Calculated properties

Q: What does HSE06 on r2SCAN geometries give for Al on Ga's site at the threading edge (a-type) dislocation in GaN in P63mc (Burgers vector 1/3⟨11-20⟩, line along [0001], glide plane (1-100), core structure: 8 ring, one defect per 10.4 Å of line) (remark: not checked against measurements)?
A: The most stable charge state at the dislocation core with the Fermi level at mid-gap is 0.00 e, the lowest-formation-energy charge state in the bulk crystal, E_F at midgap is 0.00 e, the Fermi level above the bulk VBM at which the defect at the core changes between charge states 0 and -1 is 2.75 eV and the Fermi level above the bulk VBM at which the defect at the core changes between charge states -1 and -2 is 2.79 eV.

Q: What does HSE06 on r2SCAN geometries give for nitrogen interstitial at the 30° Shockley partial in germanium in No. 227 (Burgers vector 1/6⟨112⟩, line along ⟨110⟩, glide plane (111), core structure: glide set, with its core atoms paired along the line, one defect per 16.1 Å of line) (remark: not checked against measurements; an electronic state is unsure)?
A: The most stable charge state at the dislocation core with the Fermi level at mid-gap is -1 e, the lowest-formation-energy charge state in the bulk crystal, E_F at midgap is -1 e, the Fermi level above the bulk VBM at which the defect at the core changes between charge states +1 and -1 is 0.16 eV and the ε(+1/-1) − E_VBM in the bulk is 0.34 eV.

Q: What does HSE06 on r2SCAN geometries give for an added Ru atom in a-SiOCN (11% H) (Fermi level in the centre of the gap) (remark: not checked against measurements; the glass is a bond-switching model)?
A: The minimum-energy charge state q is 0.00 e.

Q: What does HSE06 on r2SCAN geometries give for Si substituting for Ga at the Ga core of a 90° Shockley partial in gallium arsenide in No. 216 (Burgers vector 1/6⟨112⟩, line along ⟨110⟩, glide plane (111), core structure: glide set, with the double-period reconstruction, one defect per 16.0 Å of line) (remark: not checked against measurements)?
A: The most stable charge state at the dislocation core with the Fermi level at mid-gap is 1 e and the lowest-formation-energy charge state in the bulk crystal, E_F at midgap is 1 e.

Q: What does DD-PBE0 on r2SCAN geometries give for amorphous La2O3 with one added Mo atom (Fermi level in the centre of the gap) (remark: not checked against measurements; a learned potential made the glass; this method may prefer other sites)?
A: The minimum-energy charge state q is 5 e.

Task: estimate the HSE06 on r2SCAN geometries result for one Na interstitial in porous carbon-doped oxide (SiCOH) with a methyl-to-Si ratio of 2/3 (Fermi level in the centre of the gap) (remark: not checked against measurements; the glass is a bond-switching model).
Answer: minimum-energy charge state q 1 e

Task: estimate the PBEsol on r2SCAN geometries result for amorphous Al2O3 with one added Y atom (Fermi level in the centre of the gap) (remark: not checked against measurements; a learned potential made the glass).
Answer: minimum-energy charge state q 3 e

Task: estimate the HSE06 on r2SCAN geometries result for amorphous Al2O3 with one added Cd atom (Fermi level in the centre of the gap) (remark: not checked against measurements; a learned potential made the glass).
Answer: minimum-energy charge state q 2 e

Q: What does HSE06 on r2SCAN geometries give for Sn dopant on the Si sublattice at the C core of the 30° Shockley partial on the basal plane in silicon carbide in No. 186 (4H polytype, Burgers vector 1/3⟨1-100⟩, line along ⟨11-20⟩, glide plane (0001), core structure: glide set, with its core atoms paired along the line, one defect per 12.3 Å of line) (remark: not checked against measurements)?
A: The most stable charge state at the dislocation core with the Fermi level at mid-gap is 0.00 e, the lowest-formation-energy charge state in the bulk crystal, E_F at midgap is 0.00 e and the Fermi level above the bulk VBM at which the defect at the core changes between charge states 0 and -2 is 2.23 eV.

Task: estimate the r2SCAN+rVV10 on r2SCAN geometries result for amorphous Si3N4 with one added Ni atom (Fermi level in the centre of the gap) (remark: not checked against measurements; a learned potential made the glass; the guest binds to a flaw of the glass in some cells).
Answer: minimum-energy charge state q 0.00 e

Task: estimate the r2SCAN+rVV10 on r2SCAN geometries result for amorphous Ga2O3 with one added K atom (Fermi level in the centre of the gap) (remark: not checked against measurements; a learned potential made the glass).
Answer: minimum-energy charge state q 1 e

Q: What does HSE06 on r2SCAN geometries give for Pt on Si's site at the perfect 60° dislocation in Si in Fd-3m (Burgers vector 1/2⟨110⟩, line along ⟨110⟩, glide plane (111), core structure: glide set, with a 5/7 ring and its core atoms paired along the line, one defect per 15.4 Å of line) (remark: not checked against measurements)?
A: The most stable charge state at the dislocation core with the Fermi level at mid-gap is 0.00 e, the lowest-formation-energy charge state in the bulk crystal, E_F at midgap is 0.00 e, the ε(+2/+1) − E_VBM in the bulk is 0.07 eV, the ε(+1/0) − E_VBM in the bulk is 0.35 eV and the ε(0/-1) − E_VBM in the bulk is 0.88 eV.